Q: What does DFT-r2SCAN give for Mo₂Be₁₇ (R3̄m)?
A: The V/N is 8.5 A^3/atom.

Q: What does DFT-r2SCAN give for stannite Cu₂CdSnSe₄?
A: The magnetic moment per atom is 0.00 Bohr magnetons per atom.

Task: estimate the r²SCAN+rVV10 result for the (123̄8) face of Rb₃TlI₄ (R3̄m).
Answer: specific surface energy 0.21 J/m2

Task: estimate the r²SCAN+U result for Cu₃ZnBeO₅ (P4₂mc).
Answer: formation energy from the elements -1.39 eV/atom

Q: What does DFT-r2SCAN give for the (101̄1) face of Ca₃Y₃Ni₄Al₆O₂₄ (R3̄c) (remark: may be polar)?
A: The specific surface energy is 1.61 J/m2.

Q: What does DFT-r2SCAN give for YCr (Pbcm)?
A: The highest magnetic moment on any atom is 3.23 μ_B, the saturation magnetisation μ_0M_s is 0.16 T and the magnitude of the spin polarization at the Fermi level is 5 %.

Task: estimate the DFT-r2SCAN result for Fe₃Ni₄Zn (P4/mmm).
Answer: magnetic moment per atom 1.41 Bohr magnetons per atom

Q: What does DFT-HSE06 give for CoAl3O6 (R32)?
A: The calculated smallest direct gap is 4.50 eV, the volumetric mass density is 4.64 g/cm3 and the formation energy ΔE_cp relative to the most competing phases is 30 meV atom⁻¹.

Task: estimate the DFT-r2SCAN result for Y₂IrO₅ (P2₁/c).
Answer: V/N 12.6 A^3/atom

Task: estimate the DFT-r2SCAN result for LaSmSiO₅ (C2/m).
Answer: volumetric mass density 5.98 g/cm3 and formation energy ΔE_cp relative to the most competing phases 111 meV atom⁻¹
When LaSmSiO5 (P21/c) is measured, the density is 6.1 g/cm³ (solid solution).

Task: estimate the r²SCAN+U result for YMnO₂(BO₃) (P3c1) (remark: the magnetic order is undecided).
Answer: highest magnetic moment on any atom 2.74 μ_B, saturation magnetisation μ_0M_s 0.00 T and magnetic energy difference ΔE = E_other − E_FM (lowest-energy other order) -4 meV per magnetic atom

Q: What does DFT-r2SCAN give for BaCoN (Pnma)?
A: The incompressibility is 57 GPa.

Task: estimate the r²SCAN+rVV10 result for YbSiBr₆ (P3̄1m).
Answer: V/N 33.8 A^3/atom

Q: What does DFT-r2SCAN give for the (201) face of Mg₃MoN₄ (C2/m) (remark: may be polar)?
A: The specific surface energy is 1.33 J/m2.

Task: estimate the DFT-r2SCAN result for Pt2IrO6 (Pnnm).
Answer: formation energy from the elements -0.71 eV/atom

Task: estimate the DFT-r2SCAN result for the (120) surface of K14AgBiO4(PO4)4 (P1).
Answer: specific surface energy 0.31 J/m2

Task: estimate the r²SCAN+rVV10 result for Hf₂WO₇ (P2₁/c) (NM calculation).
Answer: formation energy from the elements -3.21 eV/atom

Q: What does DFT-r2SCAN give for La₂Cr₂B₃ (C2/m)?
A: The formation energy from the elements is -0.16 eV/atom.

Q: What does r²SCAN+rVV10 give for Ba3Mn2As2Te2 (I4/mmm)?
A: The incompressibility is 43 GPa.

Q: What does DFT-r2SCAN give for B₂O₃ (Pbcn)?
A: The formation energy from the elements is -2.52 eV/atom.
Measurements on B2O3 (amorphous, vitreous) find a formation enthalpy of -1252.2 kJ/mol (298 K).

Q: What does DFT-r2SCAN give for Mg2CoPd (Fm-3m)?
A: The volumetric mass density is 5.77 g/cm3, the formation energy ΔE_cp relative to the most competing phases is 161 meV atom⁻¹, the cohesive energy is 3.30 eV/atom and the Fermi-level density of states is 0.34 per eV per atom.

Q: What does r²SCAN+rVV10 give for Co2Al2S5 (Pc)?
A: The magnetic moment per atom is 0.00 Bohr magnetons per atom.

Task: estimate the DFT-r2SCAN result for V₉Os₃Ir₂B₂₂ (P6̄m2).
Answer: G 215 GPa

Q: What does r²SCAN+rVV10 give for the (022̄7) face of Y₃Zr₂N₄ (P3̄m1)?
A: The electron work function is 2.43 eV.